DFT results

Task: estimate the r2SCAN+D3(BJ) result for C3NH5Br (space group P-1) (remark: doubtful).
Answer: hole effective mass (harmonic mean over directions) 2.669 m₀

Task: estimate the HSEsol result for CoPTe (space group Pbca).
Answer: hole effective mass (harmonic mean over directions) 0.402 m₀

Task: estimate the rVV10 result for a sheet of HgNO3I (space group Pnma) (2 layers) (remark: doubtful).
Answer: hole effective mass (harmonic mean over directions) 3.248 m₀

Task: estimate the AK13 result for Rb2BaCd2Se2S2 (space group Cm) (remark: doubtful).
Answer: hole effective mass (harmonic mean over directions) 1.787 m₀

Q: What does r2SCAN+D3(BJ) give for ZnLiCl3 (space group Cmc2_1)?
A: The hole effective mass (harmonic mean over directions) is 1.348 m₀.

Task: estimate the r2SCAN+D3(BJ) result for BiSb3Te6 (space group Pm).
Answer: hole effective mass (harmonic mean over directions) 0.159 m₀

Task: estimate the DFT-r2SCAN result for Sr6S5Se (space group C2/m).
Answer: hole effective mass (harmonic mean over directions) 0.547 m₀

Q: What does HSE06+D3(BJ) give for ordered Si0.5Ge0.5SbSe3 (space group R3)?
A: The hole effective mass (harmonic mean over directions) is 0.327 m₀ and the energy relative to the composition-weighted average of SiSbSe3 and GeSbSe3 in their R-3 forms is -0.985 meV/atom.